| compound | case | theory | remark | result |
|---|---|---|---|---|
| otherwise H-saturated Ge(110) | reaction SiH3CH3(g) → SiH2CH3* + H* (dissociative adsorption) at two bonded surface atoms (bare Ge and bare Ge), 1.36 nm² supercell | transition-state theory on HSE06-D3(BJ)//r2SCAN+rVV10 | r2SCAN+rVV10 missed its lab check on barriers | base-10 logarithm of the per-site rate (s⁻¹, per free site) of barrier crossing from the gas at 1 Torr and 300 °C -0.7; base-10 logarithm of the per-site rate (s⁻¹, per free site) of barrier crossing from the gas at 1 Torr and 400 °C -0.3; base-10 logarithm of the per-site rate (s⁻¹, per free site) of barrier crossing from the gas at 1 Torr and 500 °C 0.0; log10 of the rate coefficient in s⁻¹ for crossing the barrier out of the adsorbed state at 300 °C 5.4; log10 of the rate coefficient in s⁻¹ for crossing the barrier out of the adsorbed state at 400 °C 6.4; log10 of the rate coefficient in s⁻¹ for crossing the barrier out of the adsorbed state at 500 °C 7.1 |
| H-terminated Si<sub>0.5</sub>Ge<sub>0.5</sub>(001)-(2×1) apart from the reaction site, pseudomorphically strained to Si (−2.0%) | reaction SiHCl3(g) → SiHCl2* + Cl* (dissociative adsorption) at the two atoms of one dimer (bare Ge and bare Ge), 2.36 nm² supercell | transition-state theory on RPBE//r2SCAN+rVV10 | r2SCAN+rVV10 missed its lab check on barriers; one random arrangement of the alloy | base-10 logarithm of the per-site rate (s⁻¹, per free site) of barrier crossing from the gas at 1 Torr and 400 °C -5.2; base-10 logarithm of the per-site rate (s⁻¹, per free site) of barrier crossing from the gas at 1 Torr and 600 °C -3.7; base-10 logarithm of the per-site rate (s⁻¹, per free site) of barrier crossing from the gas at 1 Torr and 800 °C -2.8; base-10 logarithm of the per-site rate (s⁻¹, per free site) of barrier crossing from the gas at 1 Torr and 1000 °C -2.1 |
| Si(111), with one OH on each top Si atom | etch step (*Si)3Si(OH) + HBr(g) → (*Si)3SiBr + H2O(g) (HBr replacing OH), 1.15 nm² cell | transition-state theory on HSE06-D3(BJ)//r2SCAN+rVV10 with a ωB97M-V cluster correction | r2SCAN+rVV10 missed its lab check on barriers; a higher saddle may lie on the way; the saddle covers only a later part of the step | log10 reaction rate (s⁻¹ per free site, from gas, 1 Torr, 25 °C) -1.0; log10 reaction rate (s⁻¹ per free site, from gas, 1 Torr, 250 °C) 0.0; log10 reaction rate (s⁻¹ per free site, from gas, 1 Torr, 600 °C) 0.6; decadic logarithm of the rate coefficient in s⁻¹ for passage over the barrier from the path's initial configuration at 25 °C 2.2; decadic logarithm of the rate coefficient in s⁻¹ for passage over the barrier from the path's initial configuration at 250 °C 6.6; decadic logarithm of the rate coefficient in s⁻¹ for passage over the barrier from the path's initial configuration at 600 °C 8.9 |
| a-Si<sub>3</sub>N<sub>4</sub> surface at coverages of 4.3 nm⁻² for NH<sub>2</sub> and 4.3 nm⁻² for NH | etch step (*N)3Si(NH2) + H2O(g) → (*N)2Si(NH2)(OH) + *NH (H2O breaking the Si-N back bond), initial coordination shell of the reacting Si: 4 N at 1.72, 1.75, 1.77 and 1.77 Å, scissile bond 1.77 Å, supercell area 1.16 nm² | transition-state theory on rev-vdW-DF2//r2SCAN+rVV10 | r2SCAN+rVV10 missed its lab check on barriers; a lower path may exist; its edge-sharing tetrahedra may be unusually reactive; one patch of a glass that a learned potential made; one site of one small amorphous model; the surface is metastable, as it has a lower form | log10 reaction rate (s⁻¹ per free site, from gas, 1 Torr, 25 °C) -25.9; log10 reaction rate (s⁻¹ per free site, from gas, 1 Torr, 250 °C) -14.2; log10 reaction rate (s⁻¹ per free site, from gas, 1 Torr, 600 °C) -7.9; common logarithm of the rate coefficient in s⁻¹ for crossing the barrier from the adsorbed state at 25 °C -25.2; common logarithm of the rate coefficient in s⁻¹ for crossing the barrier from the adsorbed state at 250 °C -9.3; common logarithm of the rate coefficient in s⁻¹ for crossing the barrier from the adsorbed state at 600 °C -0.9 |
| amorphous-phase SiO<sub>2</sub>, θ(F) = 4.1 nm⁻² | ligand transfer F* + BCl3 → Cl* + BFCl2, which hands Cl to a top Si atom (originally bonded to 3 O and 1 F), 1.45 nm² supercell | transition-state theory on rev-vdW-DF2//r2SCAN+rVV10 | r2SCAN+rVV10 missed its lab check on barriers; one patch of a glass that a learned potential made | log10 of the rate per empty site in s⁻¹ for gas-phase reactant at 1 Torr crossing the barrier at 150 °C -13.6; log10 of the rate per empty site in s⁻¹ for gas-phase reactant at 1 Torr crossing the barrier at 250 °C -10.8; log10 of the rate per empty site in s⁻¹ for gas-phase reactant at 1 Torr crossing the barrier at 350 °C -8.9; log10 of the unimolecular rate constant in s⁻¹ at 150 °C, adsorbed state to transition state -6.7; log10 of the unimolecular rate constant in s⁻¹ at 250 °C, adsorbed state to transition state -3.3; log10 of the unimolecular rate constant in s⁻¹ at 350 °C, adsorbed state to transition state -0.9 |
| uncovered Cu(111) surface | reaction BCl3 → BCl2* + Cl* (dissociative adsorption), 0.88 nm² supercell | transition-state theory on RPBE//r2SCAN+rVV10 | r2SCAN+rVV10 missed its lab check on barriers | base-10 logarithm of the per-site rate (s⁻¹, per free site) of barrier crossing from the gas at 1 Torr and 100 °C -12.4; base-10 logarithm of the per-site rate (s⁻¹, per free site) of barrier crossing from the gas at 1 Torr and 200 °C -9.3; base-10 logarithm of the per-site rate (s⁻¹, per free site) of barrier crossing from the gas at 1 Torr and 300 °C -7.3; base-10 logarithm of the per-site rate (s⁻¹, per free site) of barrier crossing from the gas at 1 Torr and 400 °C -5.8 |
| stepped (000-1) surface of 4H-SiC (bilayer step height), all other surface sites capped by H | reaction CH3Cl(g) → CH3* + Cl* (dissociative adsorption; CH3 goes to the C atom and Cl to the Si atom) at an atom of a step's edge and a top atom bonded to it (bare Si and bare C), 2.62 nm² supercell | transition-state theory on HSE06-D3(BJ)//r2SCAN+rVV10 | r2SCAN+rVV10 missed its lab check on barriers | base-10 logarithm of the per-site rate (s⁻¹, per free site) of barrier crossing from the gas at 1 Torr and 1100 °C 2.0; base-10 logarithm of the per-site rate (s⁻¹, per free site) of barrier crossing from the gas at 1 Torr and 1350 °C 2.4; base-10 logarithm of the per-site rate (s⁻¹, per free site) of barrier crossing from the gas at 1 Torr and 1600 °C 2.7; log10 of the rate coefficient in s⁻¹ for crossing the barrier out of the adsorbed state at 1100 °C 10.1; log10 of the rate coefficient in s⁻¹ for crossing the barrier out of the adsorbed state at 1350 °C 10.7; log10 of the rate coefficient in s⁻¹ for crossing the barrier out of the adsorbed state at 1600 °C 11.1 |
| Si<sub>0.75</sub>Ge<sub>0.25</sub>(001)-(2×1):H, with the reaction site excluded from the H coverage | reaction Si2H6(g) → SiH3* + SiH3* (dissociative adsorption) at the two atoms of one dimer (bare Si and bare Si), 2.41 nm² supercell | transition-state theory on HSE06-D3(BJ)//r2SCAN+rVV10 | r2SCAN+rVV10 missed its lab check on barriers; one random arrangement of the alloy | base-10 logarithm of the per-site rate (s⁻¹, per free site) of barrier crossing from the gas at 1 Torr and 400 °C 2.9; base-10 logarithm of the per-site rate (s⁻¹, per free site) of barrier crossing from the gas at 1 Torr and 600 °C 2.7; base-10 logarithm of the per-site rate (s⁻¹, per free site) of barrier crossing from the gas at 1 Torr and 800 °C 2.6; base-10 logarithm of the per-site rate (s⁻¹, per free site) of barrier crossing from the gas at 1 Torr and 1000 °C 2.5; log10 of the rate coefficient in s⁻¹ for crossing the barrier out of the adsorbed state at 400 °C 9.5; log10 of the rate coefficient in s⁻¹ for crossing the barrier out of the adsorbed state at 600 °C 10.1 |
| GaAs(110), with one OH on each top Ga and one H on each top As | etch step *Ga + *OH + HF(g) → *Ga-F + H2O(g) (HF turning OH into H2O), 1.35 nm² supercell | transition-state theory on rev-vdW-DF2//r2SCAN+rVV10 | not checked against measurements; the products lie above the transition state; the surface is metastable, as it has a lower form | log10 of the rate per empty site in s⁻¹ for gas-phase reactant at 1 Torr crossing the barrier at 600 °C 4.3; log10 of the unimolecular rate constant in s⁻¹ at 25 °C, adsorbed state to transition state 6.7; log10 of the unimolecular rate constant in s⁻¹ at 250 °C, adsorbed state to transition state 9.0; log10 of the unimolecular rate constant in s⁻¹ at 600 °C, adsorbed state to transition state 10.1 |
| hydroxylated α-Al2O3(0001), with 15.3 bridging OH per nm² | reaction (O)2AlCl* + H2O → (O)2Al(OH)* + HCl (co-reactant's ligand exchange; following O-H* + AlCl3 → O-AlCl2* + HCl and then O-H* + O-AlCl2* → (O)2AlCl* + HCl; the grafted Al is bonded to two O and one OH of the surface), 1.37 nm² cell | transition-state theory on r2SCAN+rVV10 | this method missed its lab check on barriers; the products lie above the transition state; the saddle may be that of another motion | base-10 logarithm of the per-site rate (s⁻¹, per free site) of barrier crossing from the gas at 1 Torr and 100 °C 4.0; base-10 logarithm of the per-site rate (s⁻¹, per free site) of barrier crossing from the gas at 1 Torr and 200 °C 3.6; base-10 logarithm of the per-site rate (s⁻¹, per free site) of barrier crossing from the gas at 1 Torr and 300 °C 3.3; base-10 logarithm of the per-site rate (s⁻¹, per free site) of barrier crossing from the gas at 1 Torr and 400 °C 3.2; log10 of the rate coefficient in s⁻¹ for crossing the barrier out of the adsorbed state at 100 °C 5.9; log10 of the rate coefficient in s⁻¹ for crossing the barrier out of the adsorbed state at 200 °C 7.2 |